| Formula | Space group | Case | Method | Nearest-neighbour distance d_NN of Rh (neighbour: P), charge +2 [Å] | off-center distance of the Rh dopant, charge state +2 [Å] | Nearest-neighbour distance d_NN of Rh (neighbour: P), charge +1 [Å] | off-center distance of the Rh dopant, charge state +1 [Å] | Nearest-neighbour distance d_NN of Rh (neighbour: P), charge 0 [Å] | off-center distance of the Rh dopant, charge state 0 [Å] |
|---|---|---|---|---|---|---|---|---|---|
| cubic Ga₃AlP₄ | P4̄3m, #215 | rhodium atom occupying a gallium lattice site, ordered alloy | DD-RSH-CAM | 2.25 | 0.02 | 2.27 | 0.10 | 2.28 | 0.29 |